First-principles data

Au3Si in Pm-3m by PBEsol => electronic density of states near the Fermi level (within about 0.2 eV) 0.364 states/eV per atom, avg. Fermi velocity v$_{F}$ 7.906 10⁵ m/s, isotropically averaged Drude plasma energy 6.407 eV, orientation-averaged ρλ product 10.55 10⁻¹⁶ Ω m²
Rh in P63/mmc, +1% biaxial strain in the (0001) plane by vdW-DF2 => electronic density of states near the Fermi level (within about 0.2 eV) 1.925 states/eV per atom, avg. Fermi velocity v$_{F}$ 3.347 10⁵ m/s, energy relative to the unstrained structure 3.392 meV per atom, average in-plane stress (σ$_{xx}$ + σ$_{yy}$)/2 (tensile > 0) 3.564 GPa
tetragonal Cd$_{2}$Ru in P4/mmm by HSE06 (remark: doubtful: the cells may be in different spin or electronic states, so their differences needn't come from the stated change) => electronic density of states near the Fermi level (within about 0.2 eV) 0.441 states/eV per atom
orthorhombic SnGaBa$_{2}$ in Amm2 by PBEsol+SOC => electronic density of states near the Fermi level (within about 0.2 eV) 0.816 states/eV per atom, avg. Fermi velocity v$_{F}$ 2.146 10⁵ m/s
Sn2GePb5 in Cmm2 by HSE03 => electronic density of states near the Fermi level (within about 0.2 eV) 0.163 states/eV per atom
Ti2MoVN4 in P3m1 by LAK => electronic density of states near the Fermi level (within about 0.2 eV) 0.434 states/eV per atom, spin polarisation in the vicinity of the Fermi level -10.51 %, highest spin magnetic moment among all atomic sites 0.952 Bohr magnetons
La3CoSn in Pm-3m, +1.6% biaxial strain in the (111) plane by HSE06 => electronic density of states near the Fermi level (within about 0.2 eV) 0.595 states/eV per atom, energy relative to the unstrained structure 4.970 meV per atom, average in-plane stress (σ$_{xx}$ + σ$_{yy}$)/2 (tensile > 0) 1.663 GPa
V5Zn in Cmmm, on the lattice of V5Au by r2SCAN+SOC => electronic density of states near the Fermi level (within about 0.2 eV) 1.001 states/eV per atom